Calculated properties

Compound	Case	Theory	Remark	Result
the reaction Mo((CH3)3CN)2Cl2* → Mo((CH3)3CN)2Cl* + Cl* on Mo(110) precovered with 14.3 Zn per nm²	1.75 nm² cell	harmonic transition-state theory on r²SCAN+rVV10//rev-vdW-DF2	the same calculation in rev-vdW-DF2 missed its lab check on clean surfaces' barriers; an adsorbed state may be short-lived; may be too fast, as any rise to the separated fragments isn't counted	log10 of the forward rate constant in s⁻¹ at 200 °C 12.2; log10 of the forward rate constant in s⁻¹ at 300 °C 12.3; log10 of the forward rate constant in s⁻¹ at 400 °C 12.3
the reaction Al(CH3)2BrCl* → Al(CH3)BrCl* + CH3* on Al-terminated D023-ZrAl3(110)	-	harmonic transition-state theory on optB88-vdW//rev-vdW-DF2	the same calculation in rev-vdW-DF2 missed its lab check on barriers	log10 of the forward rate constant in s⁻¹ at 200 °C 0.0; log10 of the forward rate constant in s⁻¹ at 300 °C 2.1; log10 of the forward rate constant in s⁻¹ at 400 °C 3.6; log10 of the reverse reaction rate per site in s⁻¹ at unit coverages and 300 °C -1.4
reaction ScCp3* → Sc(cyclo[CCHCHCHCH])Cp2* + H* on Al/Sc-terminated Al3Sc(111) precovered with 2.5 (Cp) per nm²	surface cell area 2.03 nm²	harmonic transition-state theory on r²SCAN+rVV10//rev-vdW-DF2	the same calculation in rev-vdW-DF2 missed its lab check on clean surfaces' barriers; the surface itself rearranges; an adsorbed state may be short-lived; only an estimate, as no saddle converged; may be too fast, as any rise to the separated fragments isn't counted	log10 of the forward rate constant in s⁻¹ at 200 °C 5.3; log10 of the forward rate constant in s⁻¹ at 300 °C 6.8; log10 of the forward rate constant in s⁻¹ at 400 °C 7.8
reaction SiH3CH3* → CH3* + SiH3* on Co/Si-terminated CoSi(100) precovered with 6.8 CH3 per nm²	surface cell area 1.17 nm²	harmonic transition-state theory on rev-vdW-DF2	this method missed its lab check on clean surfaces' barriers; the layer rearranges into a higher form than its reference, and a lower one may exist	log10 of the forward rate constant in s⁻¹ at 200 °C -2.1; log10 of the forward rate constant in s⁻¹ at 300 °C 0.4; log10 of the forward rate constant in s⁻¹ at 400 °C 2.2; log10 of the reverse reaction rate per site in s⁻¹ at unit coverages and 300 °C 5.2; decadic logarithm of the reactive sticking coefficient at 300 °C in the absence of blocking by the layer -13.5
reaction Ir(EtCp)(chd)* + O* → Ir(cyclo[CH2CHCHCHCHCH])(EtCp)* + OH* on Ir(100)	chd: 1,3-cyclohexadiene	harmonic transition-state theory on optB88-vdW//rev-vdW-DF2	the same calculation in rev-vdW-DF2 missed its lab check on barriers; an adsorbed state has a lower form, perhaps behind a barrier; a lower path, on which other bonds change too, may exist	log10(k_f/s⁻¹) at 200 °C, per site at unit coverages 0.4; log10(k_f/s⁻¹) at 300 °C, per site at unit coverages 2.5; log10(k_f/s⁻¹) at 400 °C, per site at unit coverages 4.0
formation of Al(CH2CHCH2)* and N(CH3)2* from Al(CH2CHCH2)(N(CH3)2)* on the Ni2Al3(10-11) surface terminated by Al atoms	-	harmonic transition-state theory on optB88-vdW//rev-vdW-DF2	the same calculation in rev-vdW-DF2 missed its lab check on barriers	log10 of the forward rate constant in s⁻¹ at 200 °C 4.6; log10 of the forward rate constant in s⁻¹ at 300 °C 6.1; log10 of the forward rate constant in s⁻¹ at 400 °C 7.2; log10 of the reverse reaction rate per site in s⁻¹ at unit coverages and 300 °C 8.0
reaction Al(EtCp)(CH3)2* → Al(EtCp)(CH3)* + CH3* on Al/Ru-terminated RuAl(110)	-	harmonic transition-state theory on r²SCAN+rVV10//rev-vdW-DF2	the same calculation in rev-vdW-DF2 missed its lab check on barriers; an adsorbate's ring lies on the surface, and has nearly left its metal; the slab's lower magnetic state isn't used	log10 of the forward rate constant in s⁻¹ at 200 °C 12.3; log10 of the forward rate constant in s⁻¹ at 300 °C 12.4; log10 of the forward rate constant in s⁻¹ at 400 °C 12.5; log10 of the reverse reaction rate per site in s⁻¹ at unit coverages and 300 °C 10.5
H atom transfer from adsorbed CH3CH(CH3)CH3 to the Al-terminated NiAl(100) surface, leaving CH3CH(CH2)CH3*	-	harmonic transition-state theory on r²SCAN+rVV10//rev-vdW-DF2	the same calculation in rev-vdW-DF2 missed its lab check on barriers	log10 of the forward rate constant in s⁻¹ at 200 °C 2.3; log10 of the forward rate constant in s⁻¹ at 300 °C 4.0; log10 of the forward rate constant in s⁻¹ at 400 °C 5.2; log10 of the reverse reaction rate per site in s⁻¹ at unit coverages and 300 °C -1.7; log10 of the probability of reaction per surface impingement from the gas at 300 °C -7.9
the reaction MoF6* + SiI3* → MoF5* + SiFI3* on Mo/Si-terminated tetragonal MoSi2(110)	-	harmonic transition-state theory on r²SCAN+rVV10//rev-vdW-DF2	the same calculation in rev-vdW-DF2 missed its lab check on barriers; the path may rise further; only an estimate, as no saddle converged	log10(k_f/s⁻¹) at 200 °C, per site at unit coverages 6.4; log10(k_f/s⁻¹) at 300 °C, per site at unit coverages 7.6; log10(k_f/s⁻¹) at 400 °C, per site at unit coverages 8.4; log10 of the reverse reaction rate per site in s⁻¹ at unit coverages and 300 °C -7.5
CH3CH2OH(ad) → CH2CH2OH(ad) + H(ad) on Cp/Rh(111) (Cp precoverage 1.9 × 10¹⁴ cm⁻²)	surface cell area 1.57 nm²	harmonic transition-state theory on RPBE//rev-vdW-DF2	the reactant is unbound in this method, so this means little	log10 of the forward rate constant in s⁻¹ at 200 °C 2.6; log10 of the forward rate constant in s⁻¹ at 300 °C 4.3; log10 of the forward rate constant in s⁻¹ at 400 °C 5.5
loss of one H atom from adsorbed HCOOH to the Ru(0001) surface, leaving HCOO* and H*, at an oxygen precoverage of 5.9 atoms per nm²	surface cell area 1.02 nm²	harmonic transition-state theory on rev-vdW-DF2	this method missed its lab check on clean surfaces' barriers	log10 of the forward rate constant in s⁻¹ at 200 °C 8.9; log10 of the forward rate constant in s⁻¹ at 300 °C 9.7; log10 of the forward rate constant in s⁻¹ at 400 °C 10.3; log10 of the reverse reaction rate per site in s⁻¹ at unit coverages and 300 °C 5.5
Ta(CH3)3Cl2* → Ta(CH3)3Cl* + Cl* on the Si-terminated TaSi2(10-12) surface with 3.9 N(CH3)2/nm² preadsorbed	surface cell area 1.53 nm²	harmonic transition-state theory on rev-vdW-DF2	this method missed its lab check on clean surfaces' barriers; may be too fast, as any rise to the separated fragments isn't counted	log10 of the forward rate constant in s⁻¹ at 200 °C -2.3; log10 of the forward rate constant in s⁻¹ at 300 °C 0.1; log10 of the forward rate constant in s⁻¹ at 400 °C 1.9; decadic logarithm of the reactive sticking coefficient at 300 °C in the absence of blocking by the layer -13.3
bond scission in N(CH3)2* yielding CH3NCH2* + H* on Si-terminated NbSi2(10-12) after adsorption of an additional 13.7 Si atoms nm⁻²	surface cell area 1.53 nm²	harmonic transition-state theory on RPBE//rev-vdW-DF2	the surface itself rearranges; the layer rearranges into a higher form than its reference, and a lower one may exist; the layer has a lower arrangement that the search missed	log10 of the forward rate constant in s⁻¹ at 200 °C 0.0; log10 of the forward rate constant in s⁻¹ at 300 °C 2.2; log10 of the forward rate constant in s⁻¹ at 400 °C 3.8
reaction CoCp(CO)2* → Co(CO)2* + (Cp)* on Si-terminated CoSi2(111) precovered with 5.4 CH3 per nm²	surface cell area 1.49 nm²	harmonic transition-state theory on r²SCAN+rVV10//rev-vdW-DF2	the same calculation in rev-vdW-DF2 missed its lab check on clean surfaces' barriers; the surface itself rearranges; may be too fast, as any rise to the separated fragments isn't counted; DFT didn't follow the whole path	log10 of the forward rate constant in s⁻¹ at 200 °C 9.7; log10 of the forward rate constant in s⁻¹ at 300 °C 10.5; log10 of the forward rate constant in s⁻¹ at 400 °C 11.1; decadic logarithm of the reactive sticking coefficient at 300 °C in the absence of blocking by the layer 0.0
RhF6* scission to RhF5* + F* on Si-terminated RhSi (011) (MnP structure type, axis convention b < a < c) precovered by 7.6 I nm⁻²	surface cell area 1.58 nm²	harmonic transition-state theory on r²SCAN+rVV10//rev-vdW-DF2	the same calculation in rev-vdW-DF2 missed its lab check on clean surfaces' barriers; the layer rearranges into a higher form than its reference, and a lower one may exist; may be too fast, as any rise to the separated fragments isn't counted	log10 of the forward rate constant in s⁻¹ at 200 °C 9.6; log10 of the forward rate constant in s⁻¹ at 300 °C 10.2; log10 of the forward rate constant in s⁻¹ at 400 °C 10.5
reaction Si2H6* → 2 SiH3* on Si-terminated PtSi(011) (axes b < a < c) precovered with 15.8 Si per nm²	surface cell area 1.58 nm²	harmonic transition-state theory on rev-vdW-DF2	this method missed its lab check on clean surfaces' barriers; the search may have missed a lower arrangement of the layer	log10 of the forward rate constant in s⁻¹ at 200 °C 1.4; log10 of the forward rate constant in s⁻¹ at 300 °C 3.2; log10 of the forward rate constant in s⁻¹ at 400 °C 4.5; log10 of the probability of reaction per surface impingement from the gas at 300 °C -8.3
NiCl2* dissociation to NiCl* and Cl* on NiSi(010) with mixed Ni/Si termination (indexed with b < a < c)	-	harmonic transition-state theory on RPBE//rev-vdW-DF2	the saddle has no imaginary mode on a rigid slab; it probably has a faster way to split	log10 of the forward rate constant in s⁻¹ at 200 °C 12.0; log10 of the forward rate constant in s⁻¹ at 300 °C 12.1; log10 of the forward rate constant in s⁻¹ at 400 °C 12.1; log10 of the reverse reaction rate per site in s⁻¹ at unit coverages and 300 °C 7.6; log10 of the probability of reaction per surface impingement from the gas at 300 °C 0.0
SiF3N(CH3)2(ads) → N(CH3)2(ads) + SiF3(ads) on mixed-terminated (Si/Ti) Ti5Si3(0001)	-	harmonic transition-state theory on r²SCAN+rVV10//rev-vdW-DF2	the same calculation in rev-vdW-DF2 missed its lab check on barriers; run without spin, with rev-vdW-DF2's change with spin added; the program warned about an electronic state	log10 of the forward rate constant in s⁻¹ at 200 °C 6.4; log10 of the forward rate constant in s⁻¹ at 300 °C 7.6; log10 of the forward rate constant in s⁻¹ at 400 °C 8.5; log10 of the reverse reaction rate per site in s⁻¹ at unit coverages and 300 °C 1.3; log10 of the probability of reaction per surface impingement from the gas at 300 °C 0.0
Hf(N(CH3)2)(NH2)* → Hf(NH2)* + N(CH3)2* on HfN(100) (mixed Hf/N termination)	-	harmonic transition-state theory on RPBE//rev-vdW-DF2	-	log10 of the forward rate constant in s⁻¹ at 200 °C -4.3; log10 of the forward rate constant in s⁻¹ at 300 °C -1.3; log10 of the forward rate constant in s⁻¹ at 400 °C 0.8; log10 of the reverse reaction rate per site in s⁻¹ at unit coverages and 300 °C 5.7
the reaction CF2CCHC(CF2)O* → CFCCHC(CF2)O* + F* on Al/Cu-terminated θ-CuAl2(101)	-	harmonic transition-state theory on r²SCAN+rVV10//rev-vdW-DF2	the same calculation in rev-vdW-DF2 missed its lab check on barriers	log10 of the forward rate constant in s⁻¹ at 200 °C 7.7; log10 of the forward rate constant in s⁻¹ at 300 °C 8.4; log10 of the forward rate constant in s⁻¹ at 400 °C 9.0
reaction Ti(CH3)2Cp2* → Ti(cyclo[CCHCHCHCH])(CH3)2(Cp)* + H* on Si/Ti-terminated C54-TiSi2(131) (axes a < b < c)	-	harmonic transition-state theory on rev-vdW-DF2	this method missed its lab check on barriers	log10 of the forward rate constant in s⁻¹ at 200 °C 4.3; log10 of the forward rate constant in s⁻¹ at 300 °C 5.8; log10 of the forward rate constant in s⁻¹ at 400 °C 6.8; log10 of the probability of reaction per surface impingement from the gas at 300 °C 0.0
decomposition of surface-bound N2 to 2 surface-bound nitrogen atoms on the Pt(111) facet	-	harmonic transition-state theory on RPBE//rev-vdW-DF2	the reactant is unbound in this method, so this means little	log10 of the forward rate constant in s⁻¹ at 200 °C -24.8; log10 of the forward rate constant in s⁻¹ at 300 °C -18.4; log10 of the forward rate constant in s⁻¹ at 400 °C -14.0
SiH4* → SiH3* + H* on the Si-terminated NiSi2(111) surface with 1.7 PF3/nm² preadsorbed	surface cell area 1.15 nm²	harmonic transition-state theory on RPBE//rev-vdW-DF2	the reactant is unbound in this method, so this means little	log10 of the forward rate constant in s⁻¹ at 200 °C 2.9; log10 of the forward rate constant in s⁻¹ at 300 °C 4.4; log10 of the forward rate constant in s⁻¹ at 400 °C 5.4
reaction AlH2(iPr-amd)* → AlH2* + iPr-amd* on Co(0001)	iPr-amd: N,N'-diisopropylacetamidinate	harmonic transition-state theory on RPBE//rev-vdW-DF2	only an estimate, as no saddle converged; a reactant or product has no intact minimum; further bonds break past the saddle	log10 of the forward rate constant in s⁻¹ at 200 °C -12.0; log10 of the forward rate constant in s⁻¹ at 300 °C -7.9; log10 of the forward rate constant in s⁻¹ at 400 °C -5.0; log10 of the probability of reaction per surface impingement from the gas at 300 °C -26.9